Calculated properties

Calculations on an In atom (bonded to 5 O; to 6 O without the defect; 2.59 Å from the defect) at an O vacancy (charge 0; the missing O was bonded to 3 In and 1 Ga; nearest metals Ga at 1.4 Å, In at 1.9 Å, In at 2.2 Å, In at 2.6 Å and Ga at 3.4 Å) in amorphous-phase InGaZnO4 with LAK on r2SCAN geometries (remark: such values missed their lab check, which had only other elements; a learned potential made the glass) yield a quadrupole coupling C_Q of ¹¹⁵In of -144 MHz.